Computed values

According to r²SCAN, the LaCaS₂ (110) surface (space group P4/mmm, #123) (8.6 Å thick layer) (remark: doubtful) has a density of states within about 0.2 eV of the Fermi level of 0.330 states/eV per atom.
At the SevenNet-0 (machine-learned potential) level, Sn₂Ca (space group R3̄m, #166) shows a lowest optical phonon at the zone centre (negative if imaginary) of 110.3 cm⁻¹.
At the r2SCAN+D3(BJ) level, a two-dimensional crystal of Ga₃InTe₂Se₂ (space group Cm, #8) (2 monolayers) shows a hole mass (harmonic mean over directions) of 0.227 m_e.
According to PBEsol, the (110) surface of MnPtCuAl (space group F-43m) (8.5 Å film) has a density of states within about 0.2 eV of the Fermi level of 0.456 states/eV per atom, a spin polarisation near the Fermi level of -19.93 % and a largest spin moment on one atom of 3.907 μB.